Computed values

BaLa7Mg5Nb3O24 [P1], element: O / r2SCAN, initial state alone / mean initial-state estimate of the O 1s binding energy 526.45 eV / range of the initial-state estimates of O 1s over the sites 1.17 eV